First-principles data

Formula & Symmetry & System & Theory & Remark & Nonradiative hole capture barrier in the Marcus approximation, charge state -3 before capture [eV] \\
\hline
monoclinic hafnium oxide & P2$_{1}$/c & (Sr$_{Hf}$–H$_{i}$) defect complex, net spin 1 μB at charge -2 and 0 μB at charge -3 & DD-r2SCAN & one charge is never the lowest (negative U); the pair isn't bound at some charges; one vibration describes it poorly; the host also self-traps holes; such barriers missed their lab check, and real ones can be far lower & 0.21 \\